With TASK, we obtain for an N vacancy near the interface of Si3N4 on the polar faces of GaN (3.7 Å into the amorphous Si3N4 from interface 2, the N face, (000-1), of GaN against Si3N4, at a site bonded to 3 Si) (remark: one site in one model; includes a wider rearrangement of the stack; the carrier is trapped on other atoms nearby; not converged with the cell's size; the same calculation in HSE06 missed its lab check) a thermodynamic charge transition level ε(+1/0) referenced to the GaN valence band maximum of 1.30 eV and a thermodynamic charge transition level ε(0/-1) referenced to the GaN valence band maximum of 1.24 eV.
With TASK, we obtain for a Ga dangling bond (backed by three N) with added NH2 near the interface of HfO2 on GaN(0001) (0.7 Å into the GaN from interface 1, the Ga face, (0001), of GaN against HfO2) (remark: one site in one model; a metastable level in HSE06; a lower structure may be missing; the passivant also bonds to other atoms; its depth differs with its charge; the same calculation in HSE06 missed its lab check) a thermodynamic charge transition level ε(+2/+1) referenced to the GaN valence band maximum of 0.41 eV.